Calculated properties

| Crystal | Space group | Case | Method | Remark | Result |
|---|---|---|---|---|---|
| polar orthorhombic (Pca21) HfO₂ with Pr on 12.5% of the cation sites and compensating vacancies on 3.12% of the O sites | - | fully relaxed Hf₂₈Pr₄O₆₂ supercell, one special quasi-random structure | HSE | not checked against measurements; the polar phase is strongly distorted | Hill average of the bulk modulus, K_H 182 GPa; arithmetic mean of the Voigt and Reuss shear moduli 88 GPa |
| parallel bilayer of MoSe2 on WSe2 midway between AbA BcB and AbA CaC stacking | - | sites listed from the bottom up, capitals for anions, layers strained to match, external perpendicular electric field D/ε_0, positive pointing up, clamped ions | DFT-LDA | not checked against measurements | energy relative to AbA BcB stacking under an applied field of 2 V/nm 19.54 meV per unit cell |
| Mg at the (11-21)[1-100] symmetric tilt grain boundary in hcp Ru | - | one solute atom per 0.84 nm² | RPBE | only its sign in r2SCAN was checked against measurements | ΔW_sep per solute atom (Rice-Wang), solute at the most stable site of either fracture surface, negative for embrittlement -1.53 eV |
| gaseous SiF3(Me-amd)⁻ | - | doublet, anion of: (N,N'-dimethylacetamidinato)trifluorosilane | ωB97X-D3(BJ) | the ion is at best metastable | Hirshfeld charge on Si 0.46 e; min. signed Hirshfeld charge on one F atom -0.29 e; most positive Hirshfeld charge on a single F atom -0.26 e; Hirshfeld charge on the N,N'-dimethylacetamidinato ligand -0.65 e; integrated spin density on the Si atom (Hirshfeld partitioning) 0.05; per-atom F Hirshfeld spin population 0.00 |
| Si₀.₅Ge₀.₅(100)-(2×1):H (one H per dimer atom) | - | etch step (*Ge)(*GeH)(*Si)Si(OH) + H2O(g) + H2O(g) → (*GeH)(*Si)Si(OH)2 + *GeH + H2O(g) (H2O breaking the Si-Ge back bond, with a second H2O as the proton's relay), attack on the 2.40 Å bond of Si, initial distances to O, Si, Ge and Ge of 1.66, 2.36, 2.40 and 2.47 Å respectively, 1.22 nm² slab cell | r2SCAN+rVV10 | its k-points omit Γ, so the gap may be too wide; one random arrangement of the alloy | E_LUMO of the reacted slab (E_vac = 0, any gas product removed) -3.21 eV |
| amorphous indium gallium oxide with an atomic In:Ga ratio of 3:1 | - | O atom (bonded to 3 In; 3.00 Å from the defect) at an O vacancy holding one H (charge -1; as H on metal; the missing O was bonded to 2 In and 1 Ga; nearest metals In at 2.0 Å, In at 2.0 Å, In at 3.4 Å, In at 3.4 Å and In at 3.5 Å) | LAK on r2SCAN geometries | such values missed their lab check; a learned potential made the glass; metals trap two of the electrons, and in HSE06 such forms are almost never as stable as charge +1 | ¹⁷O quadrupole coupling C_Q (eQV_zz/h) 3.69 MHz |
| amorphous Al₂O₃ surface with an OH density of 7.2 nm⁻² | - | reaction Mo(CO)6 → Mo(CO)5* + CO at a full inhibitor layer of trichloro(propyl)silane (bound by Si(nPr)Cl3 + H* → SiC3H7Cl2* + HCl; 2.7 per nm²), less one molecule per cell,, 1.11 nm² surface unit cell, gas-phase pressure of 10 Pa | transition-state theory on ωB97M-V//r2SCAN+rVV10 | not checked against measurements; an unconfirmed saddle; one patch of a glass that a learned potential made; the slab has a lower form; with estimated vibrations | Arrhenius activation energy for reaction from the adsorbed state (250 °C) 1.47 eV; common logarithm of the forward reaction rate coefficient (per second, from the adsorbed state) at 250 °C -2.4; log10 of the backward rate constant (s⁻¹) at 250 °C 6.2; log10 of the fraction of impinging molecules that react at 250 °C -11.3 |
| Ti-for-Cu substitution at the (112)[11̄0] symmetric tilt grain boundary in the θ phase CuAl₂ | - | X_Cu substitutional at the GB, distance to GB plane 0.2 Å, one X atom per 0.83 nm² | r²SCAN | not checked against measurements | energy of the segregated solute minus that of the solute on a substitutional site in bulk CuAl₂ -0.76 eV |
| clean (110) facet of W | - | reaction [C5H14NSi]* + AlCl3 → Cl* + [C5H14NSi]AlCl2* at a full inhibitor layer of (dimethylamino)trimethylsilane (bound by SiMe3(NMe2) → SiC5H14N* + ½ H2; 2.0 per nm²), 1.48 nm² surface unit cell, gas-phase pressure of 10 Pa | transition-state theory on rev-vdW-DF2//r2SCAN+rVV10 | not checked against measurements; a higher saddle may lie on the way; from a constrained structure, not a true saddle; with estimated vibrations | common logarithm of the forward reaction rate coefficient (per second, from the adsorbed state) at 250 °C -3.4 |
| Hf2 P1 | Pnnm | - | r2SCAN+rVV10//rev-vdW-DF2 | not checked against measurements | Δ_fH at T = 298 K, harmonic, referenced to Hf(s) + black P -1.120 eV/atom |
| In₀.₅Ga₀.₅P(001)-(2×2), H-covered | - | reaction PH3(g) + H* → PH2* + H2(g) (exchange with a surface group; the molecule's H atom bonds to the surface group's H atom, and the rest of the molecule stays on the surface) at a surface P atom, one H adsorbed on each dimer, 1.28 nm² slab cell | rev-vdW-DF2//r2SCAN+rVV10 | not checked against measurements; one random arrangement of the alloy | surface reaction barrier from the adsorbed reactant, E_act 1.52 eV; apparent activation energy (TS relative to the separated reactants) 1.18 eV; activation energy of the reverse reaction starting from the adsorbed products 0.80 eV; energetic span of the reaction path, desorption included (largest rise from any state to a later one) 1.52 eV |
| SiO₂ (amorphous, low density) | - | one Kr atom, energetically preferred site in one glass model, centered 3.53 Å from the nearest atom of the unperturbed network, closest approach Kr–O at 3.54 Å, guest at rest | r2SCAN+rVV10 | the glass is a bond-switching model | harmonic wavenumber ν̃ of the highest-frequency guest mode in a rigid glass matrix 40 cm⁻¹; ω_harm of the guest (2nd highest mode, fixed host) 30 cm⁻¹; 3rd highest harmonic frequency from the guest-only partial Hessian 20 cm⁻¹ |
| zinc blende AlP | F4̄3m | point defect Oᵢ, net charge -2 per defect, number density 1 x 10^20/cm^3, scattering by free charge carriers excluded | PBEsol (partly with r2SCAN force constants) + T-matrix and Boltzmann transport | the same calculation in r2SCAN missed its lab check on dopants that give free carriers; the defect's scattering is probably a little low | average rate of phonon scattering by defects at 1 THz 0.29 ns⁻¹; average rate of phonon scattering by defects at 1.5 THz 1.7 ns⁻¹; average rate of phonon scattering by defects at 2 THz 6.1 ns⁻¹; average rate of phonon scattering by defects at 3 THz 74 ns⁻¹; average rate of phonon scattering by defects at 4 THz 130 ns⁻¹; average rate of phonon scattering by defects at 6 THz 110 ns⁻¹ |
| SnH₂(NH₂)⁻(g) → SnH(NH₂)(g) + H⁻(g) | - | - | ωB97M-V//ωB97X-D3(BJ) | not checked against measurements | dissociation energy at 0 K 2.49 eV |
| gas-phase conversion of Ir(CH₂CHCH₂)(CO)₃ to IrI(CO)₃ via protonolysis by HI with release of CH₃CHCH₂ | - | - | transition-state theory with Eckart tunneling on ωB97M-V//ωB97X-D3(BJ) | this method missed its lab check on rates; part of the path wasn't followed, so the barrier may be higher | log10 per-collision reaction probability (HPL, 100 °C) -8.9; log10 per-collision reaction probability (HPL, 200 °C) -7.9; log10 per-collision reaction probability (HPL, 300 °C) -7.3; log10 per-collision reaction probability (HPL, 400 °C) -6.8 |
| Si(111), with one H on each top Si atom | - | etch step (*Si)SiH(OH)2 + HF(g) + H2O(g) → *SiH + H2O(g) + SiHF(OH)2(g) (HF breaking the last Si-Si back bond, with H2O as the proton's relay), 1.15 nm² cell | r2SCAN+rVV10 | not checked against measurements | coadsorption energy of the two molecules before reaction (negative = bound) -1.13 eV; E_rxn, isolated reactants to isolated products -1.42 eV; reaction energy before product desorption, relative to the separated reactants -1.93 eV; combined desorption energy of the two gas-phase products 0.52 eV |
| InGaZnO₄ with an amorphous structure | - | Ga atom (neighbours O at 1.75, 1.76 and 1.79 Å; nearest metal Ga at 3.04 Å; 2.08 Å from the defect) at an O vacancy (charge +2; the missing O was bonded to 2 Ga and 1 Zn; nearest metals Zn at 1.9 Å, Ga at 2.1 Å, Ga at 2.7 Å, In at 3.6 Å and Ga at 3.8 Å) | r²SCAN | such values missed their lab check; a learned potential made the glass; includes a lasting rearrangement of the glass | C_Q(⁷¹Ga) 66.3 MHz; EFG asymmetry parameter η 0.20 |
| aqueous conversion of [Mn(HO2)(H2O)5]⁺ (octahedral, sextet, ligand bound by 1 O, protonated at O) to [Mn(H2O2)(OH)(H2O)3]⁺ (trigonal bipyramidal, sextet, ligand bound by 1 OH, protonated at O and coordinated O) | - | balanced by liquid water; ligand, in any protonation state: peroxide | LC-ωPBE-D3(BJ)/SMD//B3LYP-D4 with no outer waters | not checked against measurements | standard Gibbs energy change at 25 °C 9.3 kJ/mol |
| (Mg, O)-codoped rock-salt AlN with 4.17% of the cations replaced by Mg and 4.17% of the anions by O | - | fully relaxed Al₄₆Mg₂N₄₆O₂ supercell, one special quasi-random structure | r²SCAN | the same calculation in HSE06 missed its lab check | computed bandgap energy (counting any defect levels) 5.37 eV |
| hydroxylated monoclinic ZrO2(-111), with 4.5 bridging OH per nm² | - | tricarbonyl(trimethylenemethane)ruthenium adsorbed on a full inhibitor layer of butylphosphonic acid (bound by BuPO3H2 + OH* → PC4H10O3* + H2O; 4.5 per nm²), less one molecule per cell,, 1.33 nm² cell | transition-state theory on HSE06-D3(BJ)//r2SCAN+rVV10 | not checked against measurements; the reference layer relaxed to a lower form; with estimated vibrations | lg(k_des/s⁻¹), molecular desorption, T = 150 °C 12.1 |
| amorphous Ta₂O₅ surface with an OH density of 4.7 nm⁻² | - | reaction [C5H7O2]* + Hf(NMe2)4 → NMe2* + [C5H7O2]Hf(NMe2)3* (Hf(NMe2)4 = tetrakis(dimethylamido)hafnium) at a full inhibitor layer of acetylacetone (enol) (bound by Hacac + OH* → C5H7O2* + H2O; 3.1 per nm²), supercell area of 1.27 nm² | rev-vdW-DF2//r2SCAN+rVV10 | not checked against measurements; a product has no bond to the surface, and might desorb; one patch of a glass that a learned potential made; other bonds change too; the slab has a lower form | E(adsorbed products) − E(separated reactants) -0.85 eV |
| cubic diamond (C) | - | point defect Pd_C, defect density 1e20 cm-3, -1 charge state, 3 unpaired spins, electron-phonon scattering not included | r2SCAN + T-matrix and Boltzmann transport | this method missed its lab check on dopants that give free carriers; leaves out scattering by the defect's spin or reorientation | 200 K lattice thermal conductivity 677 W m⁻¹ K⁻¹; 400 K lattice thermal conductivity 464 W m⁻¹ K⁻¹; 600 K lattice thermal conductivity 412 W m⁻¹ K⁻¹ |
| clean (111) facet of Cu | - | reaction Hf(NMe2)4 → C8H23HfN4* + H* (by C-H scission; Hf(NMe2)4 = tetrakis(dimethylamido)hafnium) at a full inhibitor layer of benzenethiol (bound by PhSH → C6H5S* + ½ H2; 5.4 per nm²), less one molecule per cell,, 1.48 nm² surface unit cell, gas-phase pressure of 10 Pa | transition-state theory on rev-vdW-DF2//r2SCAN+rVV10 | not checked against measurements; a higher saddle may lie on the way; a product has no bond to the surface, and might desorb; a surface atom is drawn up, over an unknown barrier; an unconfirmed saddle; assumes that the H is carried off; the inhibitors move aside, over an unknown barrier; with estimated vibrations | log10 of the site-normalised net rate (s⁻¹) at 150 °C, parallel reactions not considered -34.4; log10 of the site-normalised net rate (s⁻¹) at 250 °C, parallel reactions not considered -28.9; log10 of the site-normalised net rate (s⁻¹) at 350 °C, parallel reactions not considered -25.1 |
| the reaction CO2* → CO* + O* on Si-terminated tetragonal MoSi2(112) | - | - | harmonic transition-state theory on RPBE//rev-vdW-DF2 | - | log₁₀ of the forward rate constant k_f (s⁻¹) at 200 °C 7.6; log₁₀ of the forward rate constant k_f (s⁻¹) at 300 °C 8.8; log₁₀ of the forward rate constant k_f (s⁻¹) at 400 °C 9.6; log10 k_b (s⁻¹ per site, unit coverages) at 300 °C 8.1; reactive sticking coefficient at 300 °C (log10) -7.1 |
| C1 W2 | P3̄1m | Ni diffusing by the vacancy mechanism, on the W sublattice, in a pair with one W vacancy | optB86b-vdW on r2SCAN geometries | not checked against measurements; activation energies built on it missed their lab check | migration barrier within the (001) plane 2.68 eV; upper-bound activation energy for migration in three dimensions 2.70 eV; energy of the highest solute–vacancy exchange transition state above the lowest-energy solute–vacancy pair 1.24 eV |
| amorphous indium gallium zinc oxide with an atomic ratio of In:Ga:Zn = 1:1:2 | - | Ga atom (neighbours O at 1.80, 1.81, 1.84 and 1.93 Å; nearest metal Zn at 3.07 Å; 4.36 Å from the defect) at an O vacancy (charge +1; the missing O was bonded to 2 Ga and 1 Zn; nearest metals Ga at 1.7 Å, Ga at 2.2 Å, Ga at 3.1 Å, Zn at 3.3 Å and Zn at 3.4 Å) | r²SCAN | a learned potential made the glass; this form is never the stable one in HSE06 | s-channel spin population in the atom's projector augmented-wave sphere 0.005 electrons; l = 1 projected spin population in the atom's PAW augmentation sphere 0.005 electrons; spin-up minus spin-down d occupation in the atom's PAW sphere 0.002 electrons |
| amorphous In-Ga-Zn oxide (In:Ga:Zn = 3:1:1) | - | O atom (bonded to 3 In; to 4 In without the defect; 2.91 Å from the defect) at interstitial H (charge -1; as H on metal; nearest metals In at 2.0 Å, In at 2.0 Å, In at 2.8 Å, In at 2.9 Å and In at 3.0 Å) | r²SCAN | not checked against measurements; a learned potential made the glass; usually not the lowest form at this charge; includes a lasting rearrangement of the glass; without the cell's charged background, about 0.2 eV higher per unit of positive charge; with the core hole its sign may differ | initial-state ΔBE(O 1s) vs. the O mean in the defect-free film -0.37 eV; initial-state O 1s core-level binding energy shift relative to the same atom in the defect-free structure -0.41 eV |
| gas-phase negative ion formation via e⁻ + VCl₃(NCO) → VCl₂(NCO)⁻ + Cl | - | - | B2GP-PLYP-D3(BJ)//ωB97X-D3(BJ) | not checked against measurements | thermochemical reaction threshold ΔE(0 K) 0.37 eV |
| oxygen-vacancy–hydrogen complex near the interface of an amorphous SiO₂ film on amorphous InGaZnO₄ | - | z = 2.2 Å into amorphous InGaZnO₄, with z = 0 at interface 2 | r²SCAN | one site in one model; the defect moves or rebonds away from this site; an unsure charge correction; a lower structure may be missing; the passivant doesn't stay bonded at the defect; includes a wider rearrangement of the stack; not checked against measurements | ΔE_pass relative to H₂ molecules, E_F at mid-gap of a-InGaZnO₄ (negative = exothermic) -2.18 eV |
| O vacancy with added H near the interface of amorphous Al2O3 on β-Ga2O3(-201) | - | z = 1.1 Å into amorphous Al₂O₃, with z = 0 at interface 1 | HISS | one site in one model; not checked against measurements | detachment energy of hydrogen as a free atom, with the charge state staying at +1 3.84 eV; binding energy (positive if bound) relative to a free H atom (Fermi level at the CBM of β-Ga2O3) 2.61 eV |
| Si-O bond breaking by HF(aq) in SiO₂ modeled as a Si(OSiH₃)₂F-OSiH₃ cluster | - | extra explicit waters: 3, etchant: 1 M, mechanism: associative | PBE0-D3(BJ)/SMD//B3LYP-D4 | this method missed its lab check | Gibbs free energy barrier at 25 °C (largest rise from the reactants or any preceding minimum) 51.1 kJ/mol; log10 of the reaction rate per bond in 1/s from the Eyring equation at 25 °C with 1 M etchant 3.8 |
| gaseous Te(SiH3) | - | name: (silyl)tellurium | ωB97X-D3(BJ) | - | Te–Si interatomic distance 2.463 Å |